GaAs (F-43m) with Cd on 1.56% of the Ga sites (3.4×10²⁰ cm⁻³) (periodic array of neutral dopants, at the undoped r2SCAN lattice, no spin-orbit coupling) was studied in LAK on r2SCAN geometries (remark: the same calculation in HSE06 missed its lab check), where its calculated shift in bandgap energy from the undoped to the doped crystal (host-like band edges) equals -0.056 eV.

ZrO$_2$:Ce (6.25 cat%) in the monoclinic P21/c phase (Zr$_{30}$Ce$_2$O$_{64}$ SQS supercell, one configuration, matched to the polar phase's (111) plane at -3% biaxial strain, own lowest-energy orientation) was studied in r2SCAN+rVV10 (remark: not checked against measurements), where its pseudocubic lattice parameter, shortest axis equals 5.127 Å, its intermediate axis length of the pseudocubic unit cell equals 5.148 Å and its largest pseudocubic lattice parameter equals 5.267 Å.

The reaction O-H* + Si3H8 → O-SiH2(SiH3)* + SiH4 on amorphous Si$_2$N$_2$O (1.7 NH$_2$/nm², 3.4 OH/nm², 3.4 NH/nm²) (surface cell area 1.18 nm²) was studied in r2SCAN+rVV10 (remark: its edge-sharing tetrahedra may be unusually reactive; one patch of a glass that a learned potential made; the slab has a lower form), where its length of the new Si-O bond in the product equals 1.63 Å.

Within ωB97X-D3(BJ), gaseous HfCl3(OMe)⁻ (doublet, anion of: trichloro(methoxo)hafnium) is found to have a largest chlorine–hafnium–oxygen bond angle of 147 degrees.